crystal & symmetry & case & functional & result & expt. \\
\hline
Sr₂AuTaO₆ & I4/m & - & r2SCANh & computed minimum direct energy gap 1.95 eV; ρ 7.94 g/cm^3; E_hull (compound itself excluded from the hull) 124 meV per atom & - \\
Bi₃Te₃Cl₂F & P31m & - & hybrid DFT (HSE06) & computed band-gap energy 1.90 eV & - \\
Al₃BC & R3m & - & DFT (r2SCAN) & bulk modulus B 150 GPa & - \\
Li₂PtO₄H₄(OH)₂ & C2 & - & r2SCAN+rVV10 & E_f -1.19 eV per atom & - \\
YbZrF₆ & Fm-3m & - & PBE0 & E_f -3.98 eV per atom & - \\
CaV₂Cl₆ & P-31m & - & r2SCAN+U & cell volume per atom 23.5 Å³/atom & - \\
sodium perchlorate & C222₁ & - & DFT-PBE & net magnetization 0.00 Bohr magnetons per atom & - \\
lead indium tantalate & Fm-3m & - & DD-RSH-CAM with spin-orbit coupling & offset of the lowest direct gap above the band gap calculated with DD-RSH-CAM 0.00 eV & - \\
inverse spinel cupric ferrite & Imma & - & hybrid DFT (HSE06) & computed minimum direct energy gap 2.65 eV; ρ 5.38 g/cm^3; E_hull (compound itself excluded from the hull) 10 meV per atom & CuFe2O4 (tetragonal spinel, I41/amd): density = 5.35 g/cm³ (slow cooled) \\
Cs₂CoCl₆ & Fm-3m & - & r2SCAN+U+rVV10 & cell volume per atom 28.0 Å³/atom & - \\
NaLi₂AsO₄ & Pmn2₁ & - & DD-r2SCANH with spin-orbit coupling & Eg^dir − Eg (DD-r2SCANH) 0.15 eV & - \\
hexagonal chromium heminitride & - & non-spin-polarized & DFT-PBE & ρ 6.77 g/cm^3; cohesive energy per atom 4.89 eV per atom; density of states at the Fermi energy 1.05 per eV per atom & Cr2N (hexagonal, P-31m): density = 6.51 g/cm³ (theoretical density), cohesive energy = 4.78 eV per atom (atomization enthalpy at 298 K, thermochemical cycle) \\